With HSE06 on r²SCAN geometries, we obtain for a Zn atom (bonded to 5 O; 2.47 Å from the defect) at interstitial H (charge -1; as a hydroxyl; nearest metals Zn at 2.4 Å, Zn at 2.4 Å, Zn at 2.5 Å, In at 2.7 Å and Ga at 2.8 Å) in a-InGaZnO₄ (remark: such values missed their lab check; a learned potential made the glass; metals trap two of the electrons, and in HSE06 such forms are almost never as stable as charge +1; includes a lasting rearrangement of the glass) a ⁶⁷Zn quadrupole coupling constant (C_Q) of 22.4 MHz.